First-principles data

| Crystal | Theory | Remark | Result | experiment |
|---|---|---|---|---|
| CuAl(001) contact on Ge₂Sb₂Te₅(0001) | r2SCAN+rVV10 with HSE06 band edges | this method failed a lab check: a barrier's change between two metals on one substrate | electron Schottky barrier 0.128 eV; hole Schottky barrier 0.205 eV | - |
| TaB₂(0001) contact on VFeSb(110) | r2SCAN+rVV10 with HSE06 band edges | this method failed a lab check: a barrier's change between two metals on one substrate | electron Schottky barrier 0.493 eV; hole Schottky barrier 0.952 eV | - |
| monolayer ZrS₃ on a HfSiS electrode | r2SCAN+rVV10 with HSE06 band edges | this method failed a lab check: a barrier's change between two contacts, against spectra | electron Schottky barrier 0.162 eV; hole Schottky barrier 1.86 eV | - |
| Ti₂GaN(101̄1) contact on Cu₂CdSiTe₄(001) | r2SCAN+rVV10 with HSE06 band edges | this method failed a lab check: a barrier's change between two metals on one substrate | electron Schottky barrier 0.551 eV; hole Schottky barrier 0.589 eV | - |
| P63/mmc Ti2AlC(0001) on Fd-3m C(100), fit 2 | r2SCAN+rVV10 with HSE06 band edges | this method failed a lab check: a barrier's change between two metals on one substrate | electron Schottky barrier 3.93 eV; hole Schottky barrier 1.37 eV | - |
| CuAl(112̄) contact on RbErS₂(101̄4) | r2SCAN+rVV10 with HSE06 band edges | this method failed a lab check: a barrier's change between two metals on one substrate; 4f levels left out | electron Schottky barrier 0.761 eV; hole Schottky barrier 2.40 eV | - |
| Ta₂C(0001) contact on B₆P(011̄2) | r2SCAN+rVV10 with HSE06 band edges | this method failed a lab check: a barrier's change between two metals on one substrate | electron Schottky barrier 1.13 eV; hole Schottky barrier 2.08 eV | - |
| PtGe on GaSb(110) | r2SCAN with HSE06 band edges | this method failed a lab check: a barrier's change between two contacts on one III–V crystal; this method failed a lab check: a barrier's change between two nitrides or other such compounds on Si or Ge | electron Schottky barrier 0.429 eV; hole Schottky barrier 0.108 eV | - |
| monolayer WSi₂N₄ on an In(001) electrode | r2SCAN+rVV10 with HSE06 band edges | this method failed a lab check: a barrier's change between two contacts, against spectra | electron Schottky barrier 0.889 eV; hole Schottky barrier 1.81 eV | - |
| Ir on AlGaAs2(001) | r2SCAN with HSE06 band edges | this method failed a lab check: a barrier's change between two contacts on one III–V crystal; this method failed a lab check: a barrier's change between two nitrides or other such compounds on Si or Ge | electron Schottky barrier 0.977 eV; hole Schottky barrier 0.762 eV | - |
| Hf₂S(0001) contact on OsP₂(010) | r2SCAN+rVV10 with HSE06 band edges | this method failed a lab check: a barrier's change between two metals on one substrate | electron Schottky barrier 0.114 eV; hole Schottky barrier 1.26 eV | - |
| Mg/Ga₂AsP(001) stack | r2SCAN with HSE06 band edges | this method failed a lab check: a barrier's change between two contacts on one III–V crystal; this method failed a lab check: a barrier's change between two nitrides or other such compounds on Si or Ge | electron Schottky barrier 1.06 eV; hole Schottky barrier 0.747 eV | - |
| SrAg₅(0001) contact on MgPSe₃(0001) | r2SCAN+rVV10 with HSE06 band edges | this method failed a lab check: a barrier's change between two metals on one substrate | electron Schottky barrier 0.819 eV; hole Schottky barrier 2.18 eV | - |
| Sc₃InN(110) contact on Bi₂Al₄O₉(010) | r2SCAN+rVV10 with HSE06 band edges | this method failed a lab check: a barrier's change between two metals on one substrate | electron Schottky barrier 0.157 eV; hole Schottky barrier 3.70 eV | - |
| HoHg(111) contact on CaGa₄O₇(201̄) | r2SCAN+rVV10 with HSE06 band edges | this method failed a lab check: a barrier's change between two metals on one substrate; 4f levels left out | electron Schottky barrier 0.288 eV; hole Schottky barrier 4.20 eV | - |
| Pt₅Se₄(001) contact on cubic GaN(100), lattice match 2 | r2SCAN+rVV10 with HSE06 band edges | this method failed a lab check: a barrier's change between two metals on one substrate | electron Schottky barrier 1.35 eV; hole Schottky barrier 1.65 eV | - |
| Pbcn W2C(101) on R-3m RbDyO2(0001) | r2SCAN+rVV10 with HSE06 band edges | this method failed a lab check: a barrier's change between two metals on one substrate; 4f levels left out | electron Schottky barrier 4.30 eV; hole Schottky barrier 0.738 eV | - |
| ScGe₂(010) contact on SiGe(110) | r2SCAN+rVV10 with HSE06 band edges | this method failed a lab check: a barrier's change between two metals on one substrate | electron Schottky barrier 0.824 eV; hole Schottky barrier 0.184 eV | - |
| Al(110) contact on CdAs₂(100), lattice match 3 | r2SCAN+rVV10 with HSE06 band edges | this method failed a lab check: a barrier's change between two metals on one substrate | electron Schottky barrier 0.157 eV; hole Schottky barrier 0.752 eV | - |
| Pt/SiGe(100) stack | r2SCAN with HSE06 band edges | this method failed a lab check: a barrier's change between two nitrides or other such compounds on Si or Ge | electron Schottky barrier 0.934 eV; hole Schottky barrier 0.100 eV | - |
| SrTl(111) contact on Er₂O₂Se(0001) | r2SCAN+rVV10 with HSE06 band edges | this method failed a lab check: a barrier's change between two metals on one substrate; 4f levels left out | electron Schottky barrier 0.849 eV; hole Schottky barrier 2.13 eV | - |
| P63/mmc MnAs(10-10) on P-3m1 Sm2O2S(01-11) | r2SCAN+rVV10 with HSE06 band edges | this method failed a lab check: a barrier's change between two metals on one substrate; 4f levels left out | electron Schottky barrier 1.87 eV; hole Schottky barrier 2.06 eV | - |
| Pm-3m LaPd3(100) on P63/mmc MnTe(10-10) | r2SCAN+rVV10 with HSE06 band edges | this method failed a lab check: a barrier's change between two metals on one substrate | electron Schottky barrier 0.909 eV; hole Schottky barrier 0.156 eV | - |
| Im-3m V(111) on P4/nmm Ba2OTe(001) | r2SCAN+rVV10 with HSE06 band edges | this method failed a lab check: a barrier's change between two metals on one substrate | electron Schottky barrier 0.216 eV; hole Schottky barrier 2.20 eV | - |
| TiN(001) in contact with baddeleyite-type HfO₂(1̄11) | r2SCAN+rVV10 with HSE06 band edges | - | electron Schottky barrier 1.41 eV | TiN on HfO2: Schottky barrier for electrons = 2.55 eV (film, thick HfO2 on thin SiO2, zero-field extrapolation, internal photoemission) |
| Ag(111) in contact with BaO-terminated BaTiO₃(001) | r2SCAN+rVV10 with HSE06 band edges | - | electron Schottky barrier 1.95 eV | - |
| Cu₃Sn(001) contact on PtP₂(100) | r2SCAN+rVV10 with HSE06 band edges | this method failed a lab check: a barrier's change between two metals on one substrate | electron Schottky barrier 0.882 eV; hole Schottky barrier 0.875 eV | - |
| P63/mmc Ti2GaN(0001) on I-42d CuAlS2(101) | r2SCAN+rVV10 with HSE06 band edges | this method failed a lab check: a barrier's change between two metals on one substrate | electron Schottky barrier 1.33 eV; hole Schottky barrier 1.80 eV | - |
| CoAl(110) contact on SmSF(001) | r2SCAN+rVV10 with HSE06 band edges | this method failed a lab check: a barrier's change between two metals on one substrate; 4f levels left out | electron Schottky barrier 0.0293 eV; hole Schottky barrier 2.01 eV | - |
| Ta/In₂AsP(110) stack | r2SCAN with HSE06 band edges | this method failed a lab check: a barrier's change between two contacts on one III–V crystal; this method failed a lab check: a barrier's change between two nitrides or other such compounds on Si or Ge | electron Schottky barrier 0.133 eV; hole Schottky barrier 0.618 eV | - |
| ScAs(100) contact on Sr₂TiO₄(001) | r2SCAN+rVV10 with HSE06 band edges | this method failed a lab check: a barrier's change between two metals on one substrate | electron Schottky barrier 0.184 eV; hole Schottky barrier 3.35 eV | - |
| Ti(0001) contact on monoclinic HfZrO₄(001) [ferroelectric hafnia (100)], lattice match 3 | r2SCAN+rVV10 with HSE06 band edges | this method failed a lab check: a barrier's change between two metals on one substrate | electron Schottky barrier 1.13 eV; hole Schottky barrier 4.59 eV | - |